First-principles data

MgYAuGa in No. 216 by MACE-MPA-0 (machine-learned potential) → K0 73 GPa